First-principles data

Calculations on TiIrAl3 (space group No. 221) with r²SCAN yield an average partial charge on titanium by Bader partitioning of 1.05 e, an average partial charge on iridium by Bader partitioning of -4.93 e and an average partial charge on aluminum by Bader partitioning of 1.29 e.

With r²SCAN, we obtain for La2Rh3InGe4 (space group No. 115) an average partial charge on lanthanum by Bader partitioning of 1.57 e, an average partial charge on rhodium by Bader partitioning of -0.88 e, an average partial charge on indium by Bader partitioning of 0.30 e and an average partial charge on germanium by Bader partitioning of -0.20 e.

With r2SCAN+U, we obtain for double perovskite Tb2NiMnO6 an average partial charge on terbium by Bader partitioning of 2.21 e, an average partial charge on nickel by Bader partitioning of 1.33 e, an average partial charge on manganese by Bader partitioning of 1.97 e and an average partial charge on oxygen by Bader partitioning of -1.29 e.

With r²SCAN, we obtain for Ti2FeRu (space group No. 225) an average partial charge on titanium by Bader partitioning of 1.38 e, an average partial charge on iron by Bader partitioning of -0.98 e and an average partial charge on ruthenium by Bader partitioning of -1.79 e.

Calculations on La2MgPd3Sn4 (space group P-4m2) with r²SCAN yield an average partial charge on lanthanum by Bader partitioning of 1.56 e, an average partial charge on magnesium by Bader partitioning of 1.52 e, an average partial charge on palladium by Bader partitioning of -1.04 e and an average partial charge on tin by Bader partitioning of -0.38 e.

With r²SCAN, we obtain for SrMgZn (space group P-62m) an average partial charge on strontium by Bader partitioning of 1.25 e, an average partial charge on magnesium by Bader partitioning of 0.80 e and an average partial charge on zinc by Bader partitioning of -2.05 e.

With r²SCAN, we obtain for TiVS2 (space group No. 51) an average partial charge on titanium by Bader partitioning of 1.47 e, an average partial charge on vanadium by Bader partitioning of 1.28 e and an average partial charge on sulfur by Bader partitioning of -1.38 e.

With r²SCAN, we obtain for Sc5Ag (space group No. 8) an average partial charge on silver by Bader partitioning of -2.10 e.